Computed values

Crystal; Case; Theory; Remark; Saddle-point energy with respect to the gaseous reactant [eV]
the reaction SiH4* → SiH3* + H* on Si-terminated MnP-type RhSi(011) (axes b < a < c) precovered with 8.8 Cl per nm²; 1.58 nm² cell; r²SCAN+rVV10//rev-vdW-DF2; "the same calculation in rev-vdW-DF2 missed its lab check on clean surfaces' barriers; any barrier to entering the layer is left out; the saddle is mainly another motion than the bond's breaking"; 0.06
the reaction CH3CH2OH* → CH3CHOH* + H* on Ru(0001) precovered with 1.3 hfac per nm²; 1.59 nm² cell, hfac: hexafluoroacetylacetonate; r²SCAN+rVV10//rev-vdW-DF2; "the same calculation in rev-vdW-DF2 missed its lab check on clean surfaces' barriers; any barrier to entering the layer is left out"; -0.66
reaction AlCl* → Al* + Cl* on Al/Rh-terminated RhAl(110) precovered with 5.9 Cl per nm²; in-plane cell area 1.01 nm²; optB88-vdW//rev-vdW-DF2; "the same calculation in rev-vdW-DF2 missed its lab check on clean surfaces' barriers; any barrier to entering the layer is left out; only an estimate, as no saddle converged"; -1.02
the reaction Ir(CH2CHCH2)3* → Ir(CH2CHCH2)2(CH2CCH2)* + H* on Ir(111) precovered with 3.1 CH2CHCH2 per nm²; 1.61 nm² cell; RPBE//rev-vdW-DF2; any barrier to entering the layer is left out; 2.70